Computed values

Task: estimate the PET-MAD-S 1.6 (machine-learned potential) result for Na2ZnSiSe4 (space group I-4).
Answer: wavenumber of the lowest-lying optical phonon at the Brillouin zone centre (negative if imaginary) 54.72 cm^-1

Task: estimate the hybrid DFT (HSE06) result for the (110) surface of FeCoNi3 (space group I4mm) (6.9 Å film) (remark: doubtful: the cells may be in different spin or electronic states, so their differences needn't come from the stated change).
Answer: net spin moment 1.53 μB per atom